Calculated properties

* glassy SnAlO$_x$ (Sn:Al = 66:34): r2SCAN with HSE06's shift (remark: a learned potential made the glass) n(633 nm) 1.953
* glassy Zn-Sn-In-O (cation ratio Zn:Sn:In = 51:25:24): r2SCAN with HSE06's shift (remark: a learned potential made the glass) n(633 nm) 2.094